Calculations on a (001) slab of Ba2LaGaO5 [#14] with DFT-r2SCAN (remark: perhaps lowered by a distortion) yield a surface energy of 0.77 J/m2.
Calculations on a (111) slab of TiZn2Sn [#123] with DFT-r2SCAN yield a surface energy of 1.01 J/m2.
With DFT-r2SCAN, we obtain for a (10-12) slab of Mn3CoPd2 [#164] a surface energy of 1.82 J/m2.
With DFT-r2SCAN, we obtain for a (010) slab of wolframite-type FeWO4 a surface energy of 0.61 J/m2.
With DFT-r2SCAN, we obtain for a (100) slab of V7WO16 [#69] a surface energy of 0.75 J/m2.
Calculations on a (221) slab of HgTl3 [#221] with DFT-r2SCAN (remark: perhaps lowered by a distortion) yield a surface energy of 0.31 J/m2.
With DFT-r2SCAN, we obtain for the (113) surface of Hf2Al5Si [P-4m2] a surface energy of 1.73 J/m2.
With DFT-r2SCAN, we obtain for a (111) slab of Pd6PbSn [#123] a surface energy of 1.33 J/m2.
With DFT-r2SCAN, we obtain for the (013) surface of HoScHg [Pnma] a surface energy of 1.34 J/m2.
Calculations on a (130) slab of NbTe3Br [#15] with r2SCAN+rVV10 yield a surface energy of 0.17 J/m2.
With DFT-r2SCAN, we obtain for a (001) slab of Fe2IrAg4Au5 [#123] a surface energy of 1.05 J/m2.
With DFT-r2SCAN, we obtain for the (310) surface of Ga4SiTe4 [I-4] (remark: perhaps lowered by a distortion) a surface energy of 0.51 J/m2.
Calculations on a (101) slab of NaFeS2 [#122] with DFT-r2SCAN yield a surface energy of 0.47 J/m2.
With DFT-r2SCAN, we obtain for the (10-10) surface of TaW3C4 [P-6m2] a surface energy of 3.51 J/m2.
With DFT-r2SCAN, we obtain for a (10-14) slab of V6MnFe3 [#166] a surface energy of 2.74 J/m2.
With DFT-r2SCAN, we obtain for the (101) surface of HfTiO4 [Pca21] a surface energy of 1.30 J/m2.
Calculations on the (105) surface of LiBa2GaP2S [I-4m2] with DFT-r2SCAN (remark: may be polar) yield a surface energy of 0.58 J/m2.
With DFT-r2SCAN, we obtain for a (101) slab of WGe2 [#139] a surface energy of 1.52 J/m2.
With DFT-r2SCAN, we obtain for a (10-17) slab of Na2InHf2O2N3 [#166] a surface energy of 1.38 J/m2.
Calculations on a (12-32) slab of HfGe4S6 [#161] with r2SCAN+rVV10 (remark: perhaps lowered by a distortion) yield a surface energy of 0.18 J/m2.
With DFT-r2SCAN, we obtain for a (10-10) slab of Ta6Mo2FeBe3 [#164] a surface energy of 2.81 J/m2.
Calculations on a (100) slab of Ca2Pd2Sn [#15] with DFT-r2SCAN yield a surface energy of 0.88 J/m2.
Calculations on a (10-14) slab of Y2CS [#166] with DFT-r2SCAN yield a surface energy of 0.90 J/m2.
Calculations on a (10-4) slab of Cs2Ag [#11] with DFT-r2SCAN yield a surface energy of 0.10 J/m2.